WMoC(10-10) in P-3m1, 10.5 Å thin film by DFT (r2SCAN) → density of states within about 0.2 eV of the Fermi energy 0.597 states/eV per atom
Sc3Au2Ga4 in C2/m, (001) surface, 7.3 Å film by DFT (PBEsol) → density of states within about 0.2 eV of the Fermi energy 0.583 states/eV per atom